First-principles data

| compound | symmetry | system | theory | remark | result |
|---|---|---|---|---|---|
| Zr$_{3}$O | Imma | - | r2SCAN | - | heat of formation -1.51 eV atom⁻¹ |
| TiCrMnC | P4/mmm | - | r2SCAN | - | net magnetic moment μ 0.43 μB per atom |
| Mn$_{2}$NbSi | Fm$\bar{3}$m | j: 0.95, double counting: fixed, bands: pbesol, kelvin: 600 | PBEsol+DMFT at 600 K with J = 0.95 eV and a fixed double counting, paramagnetic | - | calculated paramagnetic-phase band gap from dynamical mean-field theory 0.0 eV; effective mass enhancement from dynamical mean-field theory 3.60; coefficient of the T-linear electronic heat capacity per formula unit in DMFT 41.2 mJ/(mol K²); maximum persistent local magnetic moment along one axis in the paramagnetic state (DMFT) 1.70 μB; highest DMFT-calculated instantaneous local moment along the quantization axis 2.63 μB |
| SrFeP$_{2}$O$_{7}$ | P2$_{1}$/c | - | r²SCAN+U | - | G-modulus 39 GPa; elastic modulus 98 GPa |
| (211) TiMnFe$_{4}$ surface | F$\bar{4}$3m | - | r2SCAN | - | E$_{surf}$ 2.41 J/m^2 |
| Rh2Sb | Fm-3m | - | r2SCAN | - | heat of formation -0.36 eV atom⁻¹ |
| MgSi | P2$_{1}$/m | - | r2SCAN | - | ρ$_{calc}$ 2.30 g/cm^3; E$_{hull}$ (compound itself excluded from the hull) 120 meV per atom; cohesive energy of the solid 3.22 eV atom⁻¹; electronic DOS g(E$_{F}$) 0.21 per eV per atom |
| MgBe$_{8}$C$_{3}$N$_{2}$ | I$\bar{4}$m2 | - | diffusion Monte Carlo on cohesion (with LDA's fixed nodes, against r²SCAN) | - | DMC correction to E$_{coh}$ -0.29 eV atom⁻¹ |
| Zr$_{3}$Nb$_{2}$Sn$_{2}$Si | Cmcm | - | r2SCAN | - | cell volume per atom 20.2 Å³ per atom |
| CsBi5Fe6O17 | C2 | - | r²SCAN+rVV10 | - | ρ$_{calc}$ 6.34 g/cm^3; E$_{hull}$ (compound itself excluded from the hull) 81 meV per atom; cohesive energy of the solid 4.66 eV atom⁻¹ |
| ScTiPt2 | Cmcm | - | r2SCAN | - | cell volume per atom 17.2 Å³ per atom |
| FeInGaAlO6 | P3m1 | - | r²SCAN+U | - | cell volume per atom 10.7 Å³ per atom |
| TaNbOs8 | P21/m | no spin | r2SCAN | - | ρ$_{calc}$ 20.04 g/cm^3; cohesive energy of the solid 7.93 eV atom⁻¹; electronic DOS g(E$_{F}$) 0.521 per eV per atom |
| Cs$_{10}$MnGa$_{9}$O$_{20}$(OH)$_{4}$ | P1 | - | r²SCAN+rVV10 | - | cell volume per atom 16.9 Å³ per atom |
| InGaSb$_{4}$ | R3m | - | r²SCAN+rVV10 | - | net magnetic moment μ 0.00 μB per atom |
| (001) Ni$_{5}$AlP surface | P4/mmm | without spin polarization | r2SCAN | - | electron work function 5.32 eV |
| Sn2ClF3 | P213 | - | G0W0 with the Bethe-Salpeter equation (from r²SCAN) | - | lowest G₀W₀-BSE excitation energy at Q = 0 5.20 eV |
| NiSi$_{2}$S$_{5}$ | Pnma | - | r²SCAN+rVV10 | - | ρ$_{calc}$ 2.90 g/cm^3; E$_{hull}$ (compound itself excluded from the hull) 154 meV per atom; cohesive energy of the solid 4.28 eV atom⁻¹ |
| Mn$_{2}$Al$_{5}$ | P6$_{3}$/mmc | - | r2SCAN | - | bulk elastic modulus 103 GPa |
| AgOF | P$\bar{1}$ | - | spin-polarised G₀W₀@HSE06 (with PBEsol+U's spin-orbit coupling added) | - | energy separation between spin-up and spin-down conduction band minima from one-shot GW on HSE06 with spin-orbit interaction 0.00 eV |
| WCu3As4 | Cm | - | r²SCAN+rVV10 | - | E$_{hull}$ (compound itself excluded from the hull) 43 meV per atom; cohesive energy of the solid 4.12 eV atom⁻¹; electronic DOS g(E$_{F}$) 0.32 per eV per atom |
| Cu3Mg2F8 | P2/m | - | r2SCAN | - | ρ$_{calc}$ 4.13 g/cm^3; E$_{hull}$ (compound itself excluded from the hull) 158 meV per atom; cohesive energy of the solid 4.16 eV atom⁻¹ |
| Bi$_{2}$ZnZrO$_{6}$ | P2$_{1}$ | - | r²SCAN+rVV10 | - | calculated smallest direct band-gap energy E$_{g}$,dir 2.26 eV |
| NaAlGe2Se2 | R3m | - | r²SCAN+rVV10 | the crystal is unstable | reaction energy ΔE$_{rxn}$ for decomposition releasing Se(s) 0.15 eV per Se atom |